Calculated properties

When RbLiCdO2 (space group P3m1, trigonal) is calculated with RPA@r2SCAN, the ΔE_f is -1.5 eV/atom.